Calculated properties

Compound & System & Theory & Remark & In 1s XPS binding energy shift (initial-state approximation) referenced to the mean of all In sites in the defect-free film [eV] & In 1s binding energy shift without final-state effects, relative to the same atom in the absence of the defect [eV] \\
\hline
a-In-Ga-O (cation ratio In:Ga = 3:1) & In atom (with a share of the trapped electrons; neighbours O at 2.17, 2.25, 2.26, 2.28 and 2.42 Å; nearest metal In at 3.11 Å; 3.41 Å from the defect) at interstitial H (charge -1; as a hydroxyl; nearest metals In at 2.5 Å, In at 2.5 Å, In at 2.8 Å, In at 3.0 Å and In at 3.1 Å) & DFT-r2SCAN & not checked against measurements; a learned potential made the glass; it may ionize in a larger cell; metals trap two of the electrons, and in HSE06 such forms are almost never as stable as charge +1; includes a lasting rearrangement of the glass; without the cell's charged background, about 0.2 eV higher per unit of positive charge; with the core hole its sign may differ & 0.43 & 0.76 \\
amorphous InGaZnO_x (In/Ga/Zn molar ratio 4/1/1) & In atom (bonded to 6 O; 2.83 Å from the defect) at an O vacancy holding two H (charge +2; as one H on metal and a hydroxyl; the missing O was bonded to 2 In, 1 Ga and 1 Zn; nearest metals In at 1.6 Å, Ga at 2.4 Å, In at 2.5 Å, Zn at 2.8 Å and In at 3.7 Å) & DFT-r2SCAN & not checked against measurements; a learned potential made the glass; without the cell's charged background, about 0.2 eV higher per unit of positive charge; with the core hole its sign may differ & 0.00 & -0.15 \\
a-In-Ga-O (cation ratio In:Ga = 1:2) & In atom (with a share of the trapped electrons; neighbours O at 2.07, 2.08, 2.11 and 2.19 Å; nearest metal In at 3.15 Å; 3.18 Å from the defect) at interstitial H (charge -1; as a hydroxyl; nearest metals In at 2.4 Å, In at 2.7 Å, In at 2.7 Å, In at 2.8 Å and In at 3.0 Å) & DFT-r2SCAN & not checked against measurements; a learned potential made the glass; it may ionize in a larger cell; metals trap two of the electrons, and in HSE06 such forms are almost never as stable as charge +1; includes a lasting rearrangement of the glass; without the cell's charged background, about 0.2 eV higher per unit of positive charge; with the core hole its sign may differ & 0.23 & 0.24 \\
a-In-Zn-O (cation ratio In:Zn = 1:1) & In atom (bonded to 5 O; to 6 O without the defect; 2.61 Å from the defect) at an O vacancy (charge +2; the missing O was bonded to 3 In; nearest metals In at 1.9 Å, In at 2.1 Å, In at 2.6 Å, Zn at 2.9 Å and Zn at 3.3 Å) & DFT-r2SCAN & not checked against measurements; a learned potential made the glass; without the cell's charged background, about 0.2 eV higher per unit of positive charge; with the core hole its sign may differ & 0.01 & 0.12 \\
InGaZnO4 with an amorphous structure & In atom (bonded to 6 O; 3.62 Å from the defect) at interstitial H (charge -1; as a hydroxyl; nearest metals Ga at 2.3 Å, Ga at 2.4 Å, Ga at 2.7 Å, Zn at 2.7 Å and Zn at 2.7 Å) & DFT-r2SCAN & not checked against measurements; a learned potential made the glass; the structure isn't a minimum in HSE06; it may ionize in a larger cell; metals trap two of the electrons, and in HSE06 such forms are almost never as stable as charge +1; includes a lasting rearrangement of the glass; without the cell's charged background, about 0.2 eV higher per unit of positive charge; with the core hole its sign may differ & -0.09 & 0.21 \\
amorphous InGaZnO_x (In/Ga/Zn molar ratio 2/1/2) & In atom (bonded to 5 O; 3.61 Å from the defect) at an O vacancy holding one H (charge -1; as H on metal; the missing O was bonded to 1 In, 1 Ga and 1 Zn; nearest metals Ga at 1.9 Å, Zn at 1.9 Å, In at 2.2 Å, In at 3.5 Å and Ga at 3.5 Å) & DFT-r2SCAN & not checked against measurements; a learned potential made the glass; it may ionize in a larger cell; metals trap two of the electrons, and in HSE06 such forms are almost never as stable as charge +1; without the cell's charged background, about 0.2 eV higher per unit of positive charge; with the core hole its sign may differ & 0.34 & -0.09 \\
amorphous InGaZnO_x (In/Ga/Zn molar ratio 1/2/1) & In atom (bonded to 5 O; 3.47 Å from the defect) at interstitial H (charge +1; as a hydroxyl; nearest metals In at 2.7 Å, Ga at 2.9 Å, In at 2.9 Å, Ga at 3.2 Å and Ga at 3.3 Å) & DFT-r2SCAN & not checked against measurements; a learned potential made the glass; includes a lasting rearrangement of the glass; without the cell's charged background, about 0.2 eV higher per unit of positive charge; with the core hole its sign may differ & -0.26 & -0.08 \\
a-In-Zn-O (cation ratio In:Zn = 5:1) & In atom (bonded to 5 O and 1 H; to 6 O without the defect; 1.84 Å from the defect) at an O vacancy holding two H (charge 0; as two H on metals; the missing O was bonded to 4 In and 1 Zn; nearest metals Zn at 1.7 Å, In at 2.4 Å, In at 2.6 Å, In at 2.7 Å and In at 2.7 Å) & DFT-r2SCAN & not checked against measurements; a learned potential made the glass; with the core hole its sign may differ & -0.06 & 0.05 \\
amorphous InGaZnO_x (In/Ga/Zn molar ratio 5/1/6) & In atom (bonded to 6 O; 2.58 Å from the defect) at interstitial H (charge +1; as a hydroxyl; nearest metals Zn at 2.2 Å, Zn at 2.5 Å, In at 2.6 Å, In at 2.7 Å and Ga at 2.9 Å) & DFT-r2SCAN & not checked against measurements; a learned potential made the glass; without the cell's charged background, about 0.2 eV higher per unit of positive charge; with the core hole its sign may differ & 0.21 & 0.33 \\
amorphous In2O3 & In atom (bonded to 6 O; 3.77 Å from the defect) at an O vacancy holding one H (charge +1; as H on metal; the missing O was bonded to 4 In; nearest metals In at 2.0 Å, In at 2.5 Å, In at 2.6 Å, In at 3.0 Å and In at 3.7 Å) & DFT-r2SCAN & not checked against measurements; a learned potential made the glass; without the cell's charged background, about 0.2 eV higher per unit of positive charge; with the core hole its sign may differ & -0.27 & 0.07 \\
amorphous InGaZnO_x (In/Ga/Zn molar ratio 2/1/1) & In atom (bonded to 5 O; 2.52 Å from the defect) at interstitial H (charge -1; as a hydroxyl; nearest metals In at 2.5 Å, Zn at 2.6 Å, Ga at 2.6 Å, In at 2.6 Å and In at 3.0 Å) & DFT-r2SCAN & not checked against measurements; a learned potential made the glass; it may ionize in a larger cell; metals trap two of the electrons, and in HSE06 such forms are almost never as stable as charge +1; includes a lasting rearrangement of the glass; without the cell's charged background, about 0.2 eV higher per unit of positive charge; with the core hole its sign may differ & 0.09 & -0.20 \\
a-In-Zn-O (cation ratio In:Zn = 1:5) & In atom (bonded to 5 O and 1 H; to 5 O without the defect; 1.90 Å from the defect) at an O vacancy holding two H (charge 0; as two H on metals; the missing O was bonded to 3 In; nearest metals In at 2.0 Å, In at 2.3 Å, In at 2.8 Å, Zn at 3.5 Å and Zn at 3.6 Å) & DFT-r2SCAN & not checked against measurements; a learned potential made the glass; with the core hole its sign may differ & -0.01 & 0.04 \\
amorphous InGaZnO_x (In/Ga/Zn molar ratio 5/1/3) & In atom (bonded to 6 O; 3.25 Å from the defect) at an O vacancy (charge +2; the missing O was bonded to 2 In and 1 Zn; nearest metals Zn at 2.2 Å, In at 2.3 Å, In at 2.7 Å, Zn at 3.2 Å and In at 3.3 Å) & DFT-r2SCAN & not checked against measurements; a learned potential made the glass; without the cell's charged background, about 0.2 eV higher per unit of positive charge; with the core hole its sign may differ & 0.09 & 0.17 \\
amorphous InGaZnO_x (In/Ga/Zn molar ratio 10/1/1) & In atom (bonded to 4 O; to 5 O without the defect; 2.30 Å from the defect) at an O vacancy (charge +2; the missing O was bonded to 3 In; nearest metals In at 2.1 Å, In at 2.3 Å, In at 2.5 Å, In at 2.9 Å and In at 3.4 Å) & DFT-r2SCAN & not checked against measurements; a learned potential made the glass; without the cell's charged background, about 0.2 eV higher per unit of positive charge; with the core hole its sign may differ & 0.56 & 0.31 \\
a-In-Zn-O (cation ratio In:Zn = 2:1) & In atom (bonded to 6 O; 3.35 Å from the defect) at interstitial H (charge -1; as H on metal; nearest metals Zn at 1.6 Å, Zn at 1.7 Å, In at 3.0 Å, Zn at 3.3 Å and In at 3.4 Å) & DFT-r2SCAN & not checked against measurements; a learned potential made the glass; usually not the lowest form at this charge; without the cell's charged background, about 0.2 eV higher per unit of positive charge; with the core hole its sign may differ & 0.14 & 0.04 \\
amorphous In-Ga oxide (In:Ga = 1:5) & In atom (bonded to 5 O; to 6 O without the defect; 3.24 Å from the defect) at interstitial H (charge +1; as a hydroxyl; nearest metals Ga at 2.3 Å, Ga at 2.4 Å, Ga at 2.5 Å, In at 3.1 Å and In at 3.2 Å) & DFT-r2SCAN & not checked against measurements; a learned potential made the glass; without the cell's charged background, about 0.2 eV higher per unit of positive charge; with the core hole its sign may differ & 0.08 & 0.18 \\